Compound; Space group; Theory; Remark; Mixing energy relative to V3W5 and V3Cr5 in the Im-3m structure [meV/atom]
rhombohedral V3Cr3W2; R-3m; DFT-r2SCAN; doubtful; 48.33